rhombohedral LiMoO3 (space group No. 161) by vdW-DF3-opt2 -> formation energy from the elements -2.22 eV/atom
orthorhombic GdTiO3 (space group No. 63) by r²SCAN+U -> formation energy from the elements -3.53 eV/atom
hexagonal Li3O (space group No. 193) by r2SCAN -> formation energy from the elements -1.27 eV/atom
Sc2Ge5 (space group Imma) by r2SCAN -> formation energy from the elements -0.48 eV/atom
perovskite KNiF3 by r²SCAN+U -> formation energy from the elements -2.67 eV/atom
Sm2MgO4 (space group Pbam) by r²SCANh -> formation energy from the elements -3.40 eV/atom
trigonal SrYSnSb3 (space group No. 156) by r2SCAN -> formation energy from the elements -0.83 eV/atom
orthorhombic RuS2 (space group No. 58) by r²SCAN+rVV10 -> formation energy from the elements -0.70 eV/atom; vs measured: RuS2 (Pa-3): formation enthalpy -48.1 kcal/mol (298 K)
LiOH·H2O (space group C2/m) by r²SCAN+rVV10 -> formation energy from the elements -1.39 eV/atom; vs measured: formation enthalpy -188.77 kcal/mol for LiOH(H2O) (single crystal, 298 K)
orthorhombic SrInRhO4 (space group No. 26) by r2SCAN -> formation energy from the elements -1.91 eV/atom
CaNiIn2O5 (space group Pnma) by r²SCAN+U -> formation energy from the elements -2.06 eV/atom
orthorhombic Ag2SiO3 (space group No. 19) by r²SCAN+rVV10 -> formation energy from the elements -1.60 eV/atom
monoclinic Cu5InSe4 (space group No. 7) by r²SCAN+rVV10 -> formation energy from the elements -0.26 eV/atom
Y2ZnRuO6 (space group P21) by r2SCAN -> formation energy from the elements -2.59 eV/atom
monoclinic Y4CoSi2 (space group No. 12) by r2SCAN -> formation energy from the elements -0.53 eV/atom
monoclinic BaY2TiO6 (space group No. 7) by r2SCAN -> formation energy from the elements -3.54 eV/atom
hexagonal CoPdGe (space group No. 189) by r2SCAN -> formation energy from the elements -0.21 eV/atom
triclinic SrAl2ZrO6 (space group No. 2) by r2SCAN -> formation energy from the elements -3.42 eV/atom
monoclinic Mn2Ti3N5 (space group No. 12) by r2SCAN -> formation energy from the elements -1.34 eV/atom
triclinic MnFe5B3 (space group No. 2) by r2SCAN -> formation energy from the elements -0.24 eV/atom
tetragonal FeZn (space group No. 123) by r2SCAN -> formation energy from the elements -0.01 eV/atom
rhombohedral InWN3 (space group No. 148) by r2SCAN -> formation energy from the elements -0.24 eV/atom
rhombohedral Zr3O2 (space group No. 166) by r2SCAN -> formation energy from the elements -2.11 eV/atom
PdHf2O5 (space group P-1) by r2SCAN -> formation energy from the elements -2.91 eV/atom
cubic Mo12Fe12C5 (space group No. 216) by PBEsol -> formation energy from the elements -0.06 eV/atom
Cu3NiO4 (space group P-1) by r²SCAN+U -> formation energy from the elements -0.90 eV/atom
monoclinic Ba3YWAs5 (space group No. 14) by r2SCAN -> formation energy from the elements -1.09 eV/atom
YBiIrO5 (space group P21/c) by r²SCAN+rVV10 -> formation energy from the elements -1.92 eV/atom
monoclinic Ga2B3 (space group No. 12) by r2SCAN -> formation energy from the elements 0.07 eV/atom
tetragonal GdTi4Fe5 (space group No. 83) by r2SCAN -> formation energy from the elements -0.04 eV/atom
clinoferrosilite (FeSiO3) by r²SCAN+rVV10 -> formation energy from the elements -2.35 eV/atom; vs measured: formation enthalpy -2387.2 kJ/mol for Fe2Si2O6 (clinoferrosilite, 298 K)
tetragonal ZnBeTe2 (space group No. 129) by r²SCAN+rVV10 -> formation energy from the elements -0.26 eV/atom